Computed values

Formula	Space group	Method	Result
UCr$_3$Na$_3$Se$_8$	R$\bar{3}$m, No. 166	r²SCAN	nearest neighbours (Cr–Se) 2.59 Å; nearest neighbours (U–Se) 2.80 Å; nearest neighbours (Na–Se) 3.00 Å
NbIr2Te6	C2/m	r2SCAN+rVV10	nearest neighbours (Ir–Te) 2.64 Å; nearest neighbours (Nb–Te) 2.73 Å
Ga$_4$Co$_3$Sc$_2$	Fmmm, No. 69	r²SCAN	nearest neighbours (Co–Co) 2.48 Å; nearest neighbours (Co–Ga) 2.51 Å; nearest neighbours (Sc–Co) 2.90 Å
LaPdZn	P63/mmc	r²SCAN	nearest neighbours (Pd–Zn) 2.58 Å; nearest neighbours (La–Pd) 3.24 Å
ScNb5C6	C2/m	r²SCAN	nearest neighbours (Nb–C) 2.23 Å; nearest neighbours (Sc–C) 2.26 Å
C$_{10}$H$_8$Cl$_4$N$_2$Re	Pc, No. 7	r2SCAN+rVV10	nearest neighbours (H–C) 1.08 Å; nearest neighbours (N–C) 1.34 Å; nearest neighbours (N–Re) 2.12 Å; nearest neighbours (Re–Cl) 2.33 Å
FeSc$_3$	Immm, No. 71	r²SCAN	nearest neighbours (Sc–Fe) 2.61 Å
VNi5Cu2	I4/mmm	r²SCAN	nearest neighbours (Ni–Ni) 2.45 Å; nearest neighbours (V–Ni) 2.45 Å; nearest neighbours (Ni–Cu) 2.49 Å
NbPF$_{10}$	P$\bar{1}$, No. 2	r2SCAN+rVV10	nearest neighbours (P–F) 1.56 Å; nearest neighbours (Nb–F) 1.81 Å
Sn$_2$Zn$_2$Sr$_3$	Immm, No. 71	r²SCAN	nearest neighbours (Zn–Zn) 2.47 Å; nearest neighbours (Zn–Sn) 2.69 Å; nearest neighbours (Sr–Zn) 3.34 Å
Zn$_2$MgCe	Fm$\bar{3}$m, No. 225	r²SCAN	nearest neighbours (Ce–Zn) 3.01 Å; nearest neighbours (Mg–Zn) 3.01 Å
TlH2PO4	P21/c	r²SCAN	nearest neighbours (H–O) 1.03 Å; nearest neighbours (P–O) 1.52 Å; nearest neighbours (Tl–O) 2.82 Å
NbTi$_2$C	R$\bar{3}$m, No. 166	r²SCAN	nearest neighbours (Ti–C) 2.11 Å; nearest neighbours (Nb–Nb) 3.01 Å
Sn$_3$LuEu$_4$S$_{12}$	Pmc2$_1$, No. 26	r²SCAN	nearest neighbours (Sn–S) 2.46 Å; nearest neighbours (Lu–S) 2.73 Å; nearest neighbours (Eu–S) 2.95 Å
Ta$_5$Ti$_2$	I4/mmm, No. 139	r²SCAN	nearest neighbours (Ta–Ta) 2.84 Å; nearest neighbours (Ti–Ta) 2.85 Å
Ta2MnRu	P4/mmm	r²SCAN	nearest neighbours (Ta–Mn) 2.64 Å; nearest neighbours (Ta–Ru) 2.73 Å
SnPtBa$_2$O$_6$	R$\bar{3}$m, No. 166	r²SCAN	nearest neighbours (Pt–O) 2.01 Å; nearest neighbours (Sn–O) 2.01 Å; nearest neighbours (Ba–O) 2.88 Å
C18H14O2	P-1	r2SCAN+rVV10	nearest neighbours (H–O) 1.00 Å; nearest neighbours (C–H) 1.08 Å; nearest neighbours (C–O) 1.25 Å; nearest neighbours (C–C) 1.37 Å
InCaP	P3m1, No. 156	r2SCAN+rVV10	nearest neighbours (In–P) 2.68 Å; nearest neighbours (Ca–P) 2.83 Å
GaRuCoNb	F$\bar{4}$3m, No. 216	r²SCAN	nearest neighbours (Co–Ga) 2.63 Å; nearest neighbours (Nb–Co) 2.63 Å; nearest neighbours (Nb–Ru) 2.63 Å
PtMn$_2$Cr	I4/mmm, No. 139	r²SCAN	nearest neighbours (Cr–Mn) 2.71 Å; nearest neighbours (Mn–Pt) 2.71 Å
Al$_4$Y$_2$Ba$_6$O$_{15}$	P2/c, No. 13	r²SCAN	nearest neighbours (Al–O) 1.73 Å; nearest neighbours (Y–O) 2.22 Å; nearest neighbours (Ba–O) 2.50 Å
KFrTe	Pnma, No. 62	r2SCAN+rVV10	nearest neighbours (K–Te) 3.47 Å; nearest neighbours (Fr–Te) 3.90 Å
SnScAuSe$_3$	Pnma, No. 62	r2SCAN+rVV10	nearest neighbours (Au–Se) 2.48 Å; nearest neighbours (Sc–Se) 2.72 Å; nearest neighbours (Sn–Se) 2.75 Å
La$_2$B$_3$C$_2$	Cmmm, No. 65	r²SCAN	nearest neighbours (B–C) 1.44 Å; nearest neighbours (La–C) 2.71 Å
Sn$_4$Ag$_2$La$_3$	C2/m, No. 12	r²SCAN	nearest neighbours (Ag–Sn) 2.69 Å; nearest neighbours (La–Sn) 3.37 Å
Zr2PtZn	P4/mmm	r²SCAN	nearest neighbours (Zr–Pt) 2.88 Å; nearest neighbours (Zr–Zn) 2.89 Å
In$_4$Au$_2$Ce	Pnma, No. 62	r²SCAN	nearest neighbours (Au–In) 2.80 Å; nearest neighbours (Ce–In) 3.30 Å
PbNaCsF$_6$	P312, No. 149	r²SCAN	nearest neighbours (Pb–F) 2.08 Å; nearest neighbours (Na–F) 2.30 Å; nearest neighbours (Cs–F) 3.01 Å
PdRu$_3$Y$_4$	P4/mmm, No. 123	r²SCAN	nearest neighbours (Y–Ru) 2.94 Å; nearest neighbours (Y–Pd) 2.98 Å
ErAcNpO6	P-31c	r²SCAN	nearest neighbours (Np–O) 2.07 Å; nearest neighbours (Er–O) 2.23 Å; nearest neighbours (Ac–O) 2.56 Å
Cu$_3$FeCmTi$_3$O$_{12}$	R$\bar{3}$, No. 148	r2SCAN+U	nearest neighbours (Ti–O) 1.94 Å; nearest neighbours (Cu–O) 1.97 Å; nearest neighbours (Fe–O) 2.02 Å; nearest neighbours (Cm–O) 2.59 Å